According to r2SCAN+rVV10, Sn2Sb2Se5 (space group P-3m1) has a net magnetic moment of 0.00 μB per atom.